Task: estimate the transition-state theory with Eckart tunneling on ωB97M-V//ωB97X-D3(BJ) result for the gas-phase addition of NH3 to MoOCl4 to form Mo(NH2)(OH)Cl4 (remark: not checked against measurements; may be far slower at low pressure).
Answer: log10 P_rxn (per collision, T = 100 °C, high-pressure limit) -26.1, log10 P_rxn (per collision, T = 200 °C, high-pressure limit) -21.5, log10 P_rxn (per collision, T = 300 °C, high-pressure limit) -18.5 and log10 P_rxn (per collision, T = 400 °C, high-pressure limit) -16.3

Q: What does r2SCAN + T-matrix and Boltzmann transport give for an Er atom occupying an In lattice site in InAs (neutral, 1e20 defects/cm³) (remark: this method missed its lab check; the host's gap nearly or wholly closes in this functional)?
A: The mean phonon-defect scattering rate at 0.5 THz (force-constant perturbation only) is 0.19 ns⁻¹, the mean phonon-defect scattering rate at 1 THz (force-constant perturbation only) is 7.2 ns⁻¹, the mean phonon-defect scattering rate at 1.5 THz (force-constant perturbation only) is 44 ns⁻¹ and the mean phonon-defect scattering rate at 2 THz (force-constant perturbation only) is 19 ns⁻¹.

Task: estimate the HSE06-D3(BJ)//r2SCAN+rVV10 result for the reaction O-H* + MoO2Br2 → O-MoOBr2(OH)* on amorphous MoO3 with 4.1 × 10¹⁴ OH/cm² (model of Mo native oxide) (in-plane cell area 1.46 nm²) (remark: not checked against measurements; one patch of a glass that a learned potential made).
Answer: energy of the adsorbed products relative to the separated reactants -0.86 eV

Task: estimate the LAK on r2SCAN geometries result for a Zn atom (neighbours O at 1.88, 1.89 and 1.91 Å; nearest metal Ga at 3.02 Å; 2.06 Å from the defect) at an O vacancy (charge +1; the missing O was bonded to 2 Ga and 1 Zn; nearest metals Ga at 1.8 Å, Zn at 2.1 Å, Ga at 2.5 Å, In at 3.4 Å and In at 3.7 Å) in a-InGaZnO4 at a low density of 5.24 g/cm³ (remark: a learned potential made the glass; this form is never the stable one in HSE06).
Answer: s-orbital spin population in the atom's PAW sphere -0.001 electrons, p-projected spin density integrated over the atomic PAW sphere 0.009 electrons and d spin density integrated over the atom's PAW sphere 0.016 electrons

Task: estimate the PBEsol on rescaled r2SCAN geometries result for the substitutional P-S pair (both on Cu sites) in cubic Cu (No. 225) (supercell with 108 lattice sites) (remark: not checked against measurements; the two sharing one site, which wasn't tried, may be lower; only an order of magnitude, with no vibrational entropy).
Answer: base-10 logarithm of the mass-action constant for pair formation at 100 °C (dilute solution, concentrations per host atom) 2.4 and base-10 logarithm of the mass-action constant for pair formation at 400 °C (dilute solution, concentrations per host atom) 1.9

Task: estimate the RPBE//rev-vdW-DF2 result for CH2C* → CH2* + C* on Ru/Si-terminated RuSi(110) (CsCl structure).
Answer: activation barrier relative to the adsorbed reactant 2.28 eV

Q: What does r2SCAN ΔSCF on r2SCAN+rVV10 geometries give for a C atom (bonded to 2 H, O and C; C-O 1.50 Å, C-C 1.50 Å) of intact adsorbed Si(OEt)4 on bare Si(100), with buckled dimers (p(2×2)) (coverage 0.85 per nm²) (remark: not checked against measurements; at best metastable, as a reacted form is lower; less sure, as electrons probably drifted into a level that the hole pulls down)?
A: The core-level C 1s binding-energy shift (relative to C bonded to 2 H, O and C in gaseous Si(OEt)4) is 0.01 eV and the final-state (screening) part of the C 1s shift (relative to C bonded to 2 H, O and C in gaseous Si(OEt)4) is -1.98 eV.

Q: What does transition-state theory on rev-vdW-DF2//r2SCAN+rVV10 give for the reaction O-H* + Hf(MeCp)2Me(OMe) → O-Hf(MeCp)2(OMe)* + CH4 (Hf(MeCp)2Me(OMe) = methoxo(methyl)bis(methylcyclopentadienyl)hafnium) at a full inhibitor layer of bis(dimethylamino)dimethylsilane (bound by SiMe2(NMe2)2 + H* → SiC4H12N* + C2H7N; 1.7 per nm²), less one molecule per cell, on amorphous HfO2 with 6.7×10¹⁴ OH/cm² (surface cell area 1.19 nm², p = 10 Pa) (remark: not checked against measurements; a spectator ligand has slipped on or left its metal; one patch of a glass that a learned potential made; with estimated vibrations)?
A: The log10 of the net rate per site in s⁻¹ at 150 °C, for this reaction in the absence of competing ones is -11.2, the log10 of the net rate per site in s⁻¹ at 250 °C, for this reaction in the absence of competing ones is -10.0 and the log10 of the net rate per site in s⁻¹ at 350 °C, for this reaction in the absence of competing ones is -9.1.

Task: estimate the r2SCAN on r2SCAN+rVV10 geometries result for a C atom (in C8H18N2W; bonded to 3 H and C; one of 6 alike) of the adsorbed product of the step O-H* + O-W(NtBu)2(NMe2)* → (O)2W(NtBu)2* + HNMe2 (earlier: W(NtBu)2(NMe2)2 binds at O-H and loses NMe2 as HNMe2) on a-SiO2 with OH coverage of 4.1 nm⁻² (adsorbed at an areal density of 0.69/nm²) (remark: one small patch, and a learned potential made the glass; the surface is metastable, as it has a lower form; the product may have lower forms).
Answer: Q_Bader of C (ground state) -0.05 e, Bader charge on C in the core-hole state, including the charge of the hole -1.10 e, gain in QTAIM electron population of the adsorbate due to the core hole (exaggerates the charge transfer) 0.09 and initial-state C 1s CLS range over like atoms (max − min) 0.44 eV

Q: What does RPBE + defect scattering theory give for Cu on Al's site in Al3Sc (Pm-3m) (remark: not checked against measurements)?
A: The dρ_0/dc (c → 0) is 3.81 μΩ cm per at.%.

Q: What does rev-vdW-DF2 give for the reaction 3 MoH2Cp2(g) + SiH3N(CH3)2(g) → Mo3Si(s) + 6 CpH(g) + CH3NCH2(g) + 2 H2(g) (remark: this method missed its lab check, putting depositions too far uphill)?
A: The reaction energy without zero-point or thermal corrections is 0.67 eV, the Gibbs free energy of reaction at 200 °C and 1 bar partial pressure of each gas is -3.07 eV, the Gibbs free energy of reaction at 300 °C and 1 bar partial pressure of each gas is -3.85 eV and the Gibbs free energy of reaction at 400 °C and 1 bar partial pressure of each gas is -4.60 eV.

Q: What does HSE06 on r2SCAN geometries give for one additional Mo atom in an amorphous borosilicate network with four B atoms per 15 Si atoms (charge state 0, averaged over the lowest-energy site in each cell) (remark: not checked against measurements; the glass is a bond-switching model)?
A: The incorporation energy relative to an isolated Mo atom is -0.29 eV.

Q: What does r2SCAN with HSE06 band edges give for interstitial B in cubic Sc2O3 (Ia-3) (with the pure elements as reservoirs) (remark: a lower state may be missing; not checked against measurements)?
A: The defect formation energy at mid-gap is 0.04 eV and the lowest-formation-energy charge state at midgap is 3 e.

Q: What does TASK give for an O vacancy near the interface of amorphous HfO2 on amorphous In3GaZn2O8 (2.0 Å into the amorphous HfO2 from interface 1) (remark: one site in one model; one charge is only metastable; a lower structure may be missing; the same calculation in HSE06 missed its lab check)?
A: The +2/0 trap level above the valence band edge of amorphous In3GaZn2O8 is 2.92 eV.

Q: What does r2SCAN on r2SCAN+rVV10 geometries give for a free-standing slab model of the anatase (I41/amd) TiO2 (112) surface containing 6 cation layers (each surface carrying 4 added H2O per 29 Å²) (remark: not checked against measurements; some molecules are loosely bound and turn easily; sensitive to the arrangement of H)?
A: The magnitude of the vacuum-level step across the film is 0.00 eV.

Task: estimate the DFT-LDA result for Pca2₁ HfO2 with 3.12% Mg on cation sites, compensated by vacancies on 1.56% of O sites (in-plane lattice fixed to the polar phase's (111) plane at -1% biaxial strain, most stable orientation of this phase, one Hf31MgO63 special quasirandom structure) (remark: not checked against measurements).
Answer: relative energy (polar Pca2_1 film = 0) 0.0 meV per formula unit

Task: estimate the RPBE//rev-vdW-DF2 result for the reaction of adsorbed WOCl4 with adsorbed Si to form adsorbed WOCl3 and adsorbed SiCl on the Si-terminated (112) surface of WSi2 in the tetragonal structure (remark: this method puts whole depositions too far uphill; the surface itself rearranges).
Answer: energy of reaction with all species adsorbed separately -0.45 eV

Q: What does ωB97M-V//ωB97X-D3(BJ) give for the gas-phase dissociation Rh(SiH3)(CO)4⁻ → Rh(SiH3)(CO)3⁻ + CO (remark: not checked against measurements)?
A: The ΔE of dissociation at 0 K is 0.02 eV.

Q: What does HSE06 on r2SCAN geometries give for an O atom (bonded to 3 In; 2.85 Å from the defect) at an O vacancy (charge 0; the missing O was bonded to 1 In and 2 Ga; nearest metals Ga at 2.0 Å, In at 2.1 Å, Ga at 2.3 Å, In at 2.4 Å and In at 3.2 Å) in indium gallium oxide (amorphous, 2 In per 1 Ga) (remark: such values missed their lab check; a learned potential made the glass)?
A: The nuclear quadrupole coupling constant C_Q of ¹⁷O is -2.27 MHz.

Q: What does r2SCAN-D4//ωB97X-D3(BJ) give for the reaction SiH3Br(g) → SiH2Br(g) + H(g) (remark: not checked against measurements)?
A: The bond dissociation energy D_0 is 3.65 eV.

Q: What does ωB97M-V/SMD//B3LYP-D4 give for the aqueous cleavage of the Si-O bond of Si(OH)3-OAl(OH)3⁻ (a cluster model of a silicate of Al) by water (3 further explicit waters, in pure water, associative path) (remark: this method missed its lab check; the metal has fewer neighbors than in many solids, so may react far more easily than its film; the metal may hold too few waters; forms with a further bridge, which can be much lower, were left out)?
A: The effective activation Gibbs energy at 25 °C (maximum rise above the lowest preceding minimum, reactants included) is 109.8 kJ/mol and the log10(k_Eyring/s⁻¹) per bond at 25 °C in pure water is -6.4.

Q: What does transition-state theory on rev-vdW-DF2//r2SCAN+rVV10 give for the reaction Ge2H6(g) → Ge2H5* + H* (dissociative adsorption; Ge2H5 goes to the Ge atom and H to the Si atom) at the two atoms of one dimer (bare Si and bare Ge) on Si(001)-(2×1) with all other surface sites capped by H (in-plane supercell area 2.36 nm²) (remark: r2SCAN+rVV10 missed its lab check on barriers)?
A: The log₁₀ of the first-order rate constant for reaction from the adsorbed state, in s⁻¹, at 800 °C is 11.0 and the log₁₀ of the first-order rate constant for reaction from the adsorbed state, in s⁻¹, at 1000 °C is 11.2.

Task: estimate the r2SCAN meta-GGA result for an In atom (bonded to 5 O at 2.12 to 2.25 Å) in amorphous In-Ga-Zn-O (In:Ga:Zn = 2:1:2) (no defects, quench #2) (remark: such values missed their lab check, which had only other elements; a learned potential made the glass).
Answer: ¹¹⁵In C_Q -179 MHz and electric field gradient asymmetry parameter 0.71

Q: What does rev-vdW-DF2 on r2SCAN+rVV10 geometries give for the reaction Ge-O + H2O → Ge-OH + H-O of one molecule with one Ge-O bond in amorphous phase of GeO2 (local geometry of one site selected for a low transition state: Ge–O 1.75 Å, Ge–O–Ge 126°, 4 O nearest neighbours at the attacked Ge, 2 Ge at the leaving O) (remark: the same calculation in r2SCAN+rVV10 missed its lab check on reaction energies; a learned potential made the glass)?
A: The energy change on reaction, starting from the free gas and the gas-free glass (negative when favoured) is -0.56 eV.

Q: What does TASK give for an O dangling bond on an O with a single Si neighbor near the interface of amorphous SiO2 on single-layer MoS2 (distance from interface 1 into the amorphous SiO2: 0.5 Å) (remark: one site in one model; includes a wider rearrangement of the stack; not converged with the cell's size; the same calculation in HSE06 missed its lab check)?
A: The +1/-1 transition energy above the valence-band top of single-layer MoS2 is 0.30 eV.

Task: estimate the RPBE on rescaled r2SCAN geometries result for a freestanding (11-20) thin film (t = 1.17 nm) of hexagonal TaN (No. 187) (8 atomic layers thick, [0001] transport direction, T = 300 K) (remark: not checked against measurements; functionals differ widely on its moments).
Answer: Sharvin conductance per unit width with EF shifted by -0.2 eV 6.10 G₀/nm, Sharvin conductance per unit width with EF shifted by -0.1 eV 6.05 G₀/nm, Sharvin conductance per unit width with EF shifted by +0.1 eV 4.94 G₀/nm and Sharvin conductance per unit width with EF shifted by +0.2 eV 5.76 G₀/nm

Task: estimate the PBE0-D3(BJ)//ωB97X-D3(BJ) result for the gas-phase ion-pair formation e⁻ + Cr(acac)3 → Cr(acac)2⁺ + acac⁻ + e⁻ (acac: acetylacetonato) (remark: not checked against measurements).
Answer: Eth (thermochemical, 0 K) 6.94 eV

Q: What does r2SCAN on r2SCAN+rVV10 geometries give for wurtzite AlN with Y replacing Al at the 180° domain wall on (10-10) (zigzag IDB* under +2% biaxial strain normal to the polar axis, one defect in charge state 0 per 93 Å² of boundary) (remark: not checked against measurements)?
A: The binding energy between defect and domain wall, Eb > 0 for attraction is 0.141 eV and the abs(E_domain 1 − E_domain 2) of the defect is 0.000 eV.

Task: estimate the ωB97M-V//ωB97X-D3(BJ) result for gaseous MoCp2(NH2) (name: amidobis(cyclopentadienyl)molybdenum).
Answer: Mo 4d weight in the excess-electron MO of the relaxed anion 79 %, C 2p weight in the excess-electron MO of the relaxed anion 13 %, Mo 5s weight in the excess-electron MO of the relaxed anion 4 % and r.m.s. radius of the attached electron's orbital in the geometry-optimised anion 1.6 Å

Task: estimate the DFT-LDA result for rutile TiO2 with 1 Zn for Ti and 1 O vacancy in 12 formula units (lowest arrangement found, stress-free, space group Pm, the ideal rutile cell's axes a ≤ b, single domain at 0 K and fixed strain) (remark: the same calculation in r2SCAN+rVV10 missed its lab check; a very soft mode makes the permittivity uncertain along one axis; the cell is polar, so this may be a frozen ferroelectric's response; undoped rutile TiO2 comes out much too soft).
Answer: mean static dielectric constant ε0 161, static k-value in the a direction 103, static εr along b 103 and static k value in the c direction 278

Task: estimate the HSE06 on r2SCAN geometries result for Cu interstitial in a-SiBCN with 8% H (cell average, taking the minimum-energy configuration from each cell) (remark: not checked against measurements; the glass is a bond-switching model; the guest binds to a flaw of the glass in some cells; a charge between them is left out, as it didn't stay on the guest).
Answer: (−/+) thermodynamic transition level above the valence band edge 1.59 eV

Q: What does transition-state theory on HSE06-D3(BJ)//r2SCAN+rVV10 give for the reaction GaCl3 → GaCl2* + Cl* on amorphous Al2O3 with 7.2 OH per nm² (1.11 nm² cell, gas at 10 Pa) (remark: r2SCAN+rVV10 missed its lab check on sticking probabilities; a higher saddle may lie on the way; includes a surface proton's move; one patch of a glass that a learned potential made; other bonds change too; the product can fall back, so it assumes a further step that takes 1 s; the slab has a lower form)?
A: The log10 of the net rate per site in s⁻¹ at 150 °C, for this reaction in the absence of competing ones is -5.2, the log10 of the net rate per site in s⁻¹ at 250 °C, for this reaction in the absence of competing ones is -4.3, the log10 of the net rate per site in s⁻¹ at 350 °C, for this reaction in the absence of competing ones is -3.7 and the log10 of the net rate per site in s⁻¹ at 450 °C, for this reaction in the absence of competing ones is -3.2.